DFT results

layer of atomic H on the Mo(100) surface, 15.1 H atoms/nm² by rev-vdW-DF2 (remark: this method missed its lab check on pure metals) → mean E_ads per H vs. ½ H₂(g), negative = exothermic -0.62 eV